DFT results

tantalum nitride [P-6m2], unsupported (10-10) film with a thickness of 1.27 nm, made, 10 atomic layers thick, inequivalent surfaces, Ta termination on top by PBEsol + non-self-consistent spin-orbit coupling on rescaled r²SCAN geometries (remark: a slightly lower magnetic state may exist) -> density of states at the Fermi level 0.365 states/(eV atom)
molybdenum [Im-3m], unsupported (111) film with a thickness of 1.82 nm, made, thickness of 20 atomic planes by r2SCAN -> density of states at the Fermi level 0.515 states/(eV atom)
amorphous solid Ru80Si20, melt-quench model by PBEsol (remark: a learned potential made the glass) -> N(EF) 0.89 states/(eV atom)
ruthenium monosilicide [Pm-3m], randomly distributed O interstitials, c = 2.8/100 per lattice site by PBEsol -> density of states at the Fermi level 0.19 states/(eV atom)
Ru2Si [Pnma], randomly distributed Ru vacancies, defect-to-lattice-site ratio 6.2:100, corresponding to 9% of the ruthenium positions by r²SCAN on PBEsol geometries -> density of states at the Fermi level 0.75 states/(eV atom)
hafnium nitride [Fm-3m], randomly distributed N vacancies, defect-to-lattice-site ratio 2.9:100, corresponding to 6% of the nitrogen positions by PBEsol -> density of states at the Fermi level 0.32 states/(eV atom)
titanium disilicide [Cmcm], anti-site disordering, degree of long-range order η = 0.75, 1 for perfect order, 0 for a random alloy by r²SCAN on PBEsol geometries -> density of states at the Fermi level 0.38 states/(eV atom), E − E_perfect per atom 0.237 eV atom⁻¹
niobium arsenide [I41md], unsupported (001) film with a thickness of 0.59 nm, made, thickness: 4 atomic layers, termination: asymmetric (Nb on top), adsorbate: Cl (ordered, top side only), coverage: 8.3 atoms/nm² by r2SCAN -> N(EF) per atom of the conductor 0.626 states/(eV atom)
Al3Hf [I4/mmm], anti-site disordering, D0₂₂ structure, long-range order parameter S = 0.75, with 1 for perfect order and 0 for a random alloy by PBEsol -> density of states at the Fermi level 0.43 states/(eV atom), E − E_perfect per atom 0.118 eV atom⁻¹
MoSi2 [I4/mmm], randomly placed interstitial O atoms, 12.2 per 100 lattice sites by LDA on PBEsol geometries (remark: a cell changed shape, which a film might not allow; not fully relaxed) -> density of states at the Fermi level 0.17 states/(eV atom)
nickel monoaluminide [Pm-3m], unsupported (110) film with a thickness of 1.21 nm, made, slab of 6 atomic layers, ordered O adlayer (8.6 atoms/nm²) on the top surface by r2SCAN -> N(EF) per atom of the conductor 0.365 states/(eV atom)
dimolybdenum nitride [I41/amd], Si randomly substituted for Mo, defect-to-lattice-site ratio 12.0:100, corresponding to 18% of the molybdenum positions by LDA on PBEsol geometries (remark: the perfect host distorts too; even the perfect host changes shape in PBEsol, so it may not keep this structure; a cell changed shape, which a film might not allow) -> density of states at the Fermi level 0.50 states/(eV atom)
tungsten [Im-3m], unsupported (111) film with a thickness of 3.02 nm, made, thickness of 33 atomic planes by r2SCAN -> density of states at the Fermi level 0.383 states/(eV atom)
Al3Li [Pm-3m], anti-site disordering, degree of long-range order η = 0.00, 1 for perfect order, 0 for a random alloy by PBEsol -> density of states at the Fermi level 0.36 states/(eV atom), E − E_perfect per atom 0.038 eV atom⁻¹
Rh [Fm-3m], free-standing 0.81 nm diameter [110] nanowire, 10 atoms per repeat by r2SCAN (remark: magnetic here, unlike the bulk, perhaps spuriously; functionals differ widely on its moments; a lower magnetic state may have been missed) -> density of states at the Fermi level 1.16 states/(eV atom)
copper dialuminide [I4/mcm], anti-site disordering, degree of long-range order η = 0.74, 1 for perfect order, 0 for a random alloy by LDA on PBEsol geometries -> density of states at the Fermi level 0.33 states/(eV atom), E − E_perfect per atom 0.071 eV atom⁻¹
niobium trialuminide [I4/mmm], Al randomly substituted for Nb, 3.1 point defects per 100 sites of the D0₂₂ lattice, corresponding to 12% of the niobium sites by r²SCAN on PBEsol geometries -> density of states at the Fermi level 0.21 states/(eV atom)
scandium trialuminide [Pm-3m], randomly distributed H interstitials, c = 2.9/100 per lattice site, initialized at the position found in a DFT site search by r²SCAN on PBEsol geometries (remark: the interstitials may not be on their most stable site) -> density of states at the Fermi level 0.30 states/(eV atom)
RuAl [Pm-3m], free-standing 0.75 nm thick (100) film, 5 atomic layers, both faces Al-terminated, with 5.6 F atoms/nm² adsorbed in an ordered layer on the top face by PBEsol on rescaled r²SCAN geometries -> N(EF) per atom of the conductor 0.362 states/(eV atom)
gold [Fm-3m], free-standing [100] nanowire (d = 0.47 nm), 4 atoms in one repeat length by r2SCAN -> density of states at the Fermi level 0.630 states/(eV atom)
tungsten disilicide [I4/mmm], C randomly substituted for Si, defect-to-lattice-site ratio 12.2:100, corresponding to 18% of the silicon positions by LDA on PBEsol geometries (remark: the lattice partly rebuilt itself on relaxing; a cell changed shape, which a film might not allow; some light atoms bonded to each other) -> density of states at the Fermi level 0.31 states/(eV atom)
rhodium silicide [P213], free-standing [100] nanowire (d = 0.84 nm), wire stoichiometry Rh10Si10, 20 atoms in the 1D unit cell by RPBE on rescaled r²SCAN geometries -> density of states at the Fermi level 0.449 states/(eV atom)
rhodium aluminide [Pm-3m], Rh randomly substituted for Al, defect-to-lattice-site ratio 2.8:100, corresponding to 6% of the aluminum positions by r²SCAN on PBEsol geometries -> density of states at the Fermi level 0.29 states/(eV atom)
copper [Fm-3m], P randomly substituted for Cu, c = 5.8/100 per lattice site by r²SCAN on PBEsol geometries -> density of states at the Fermi level 0.29 states/(eV atom)
nickel disilicide [Fm-3m], unsupported (111) film with a thickness of 1.24 nm, made, 12 atomic planes, both surfaces ending in Si 0.78 Å above the adjacent Ni plane as cut, ordered H overlayer adsorbed on the upper surface at a coverage of 8 atoms nm⁻² by RPBE on rescaled r²SCAN geometries -> N(EF) per atom of the conductor 0.320 states/(eV atom)
iridium [Fm-3m], unsupported (100) film with a thickness of 0.96 nm, made, thickness of 5 atomic planes by RPBE on rescaled r²SCAN geometries -> density of states at the Fermi level 0.993 states/(eV atom)
CoSi [P213], free-standing 0.98 nm diameter [111] nanowire, 54 atoms per repeat, as Co27Si27 by r2SCAN (remark: partly reconstructed from the ideal cut; magnetic here, unlike the bulk, perhaps spuriously) -> density of states at the Fermi level 0.197 states/(eV atom)
IrAl [Pm-3m], anti-site disordering, degree of long-range order η = 0.00, 1 for perfect order, 0 for a random alloy by PBEsol (remark: the lattice partly rebuilt itself on relaxing; a cell changed shape, which a film might not allow) -> density of states at the Fermi level 0.46 states/(eV atom), E − E_perfect per atom 0.432 eV atom⁻¹
ruthenium [P63/mmc], unsupported (11-20) film with a thickness of 1.35 nm, made, thickness of 10 atomic planes by PBEsol on rescaled r²SCAN geometries (remark: functionals differ widely on its moments) -> density of states at the Fermi level 1.19 states/(eV atom)
molybdenum phosphide [P-6m2], free-standing [10-10] nanowire (d = 0.92 nm), wire stoichiometry Mo13P13, 26 atoms in the 1D unit cell by r2SCAN (remark: magnetic here, unlike the bulk, perhaps spuriously; functionals differ widely on its moments) -> density of states at the Fermi level 0.365 states/(eV atom)
tantalum phosphide [I41md], free-standing [100] nanowire (d = 0.6 nm), wire stoichiometry Ta3P3, 6 atoms in the 1D unit cell by RPBE on rescaled r²SCAN geometries -> density of states at the Fermi level 0.682 states/(eV atom)
tungsten carbide [P-6m2], unsupported (11-20) film with a thickness of 0.73 nm, made, thickness of 5 atomic planes by r2SCAN (remark: magnetic here, unlike the bulk, perhaps spuriously; functionals differ widely on its moments) -> density of states at the Fermi level 0.253 states/(eV atom)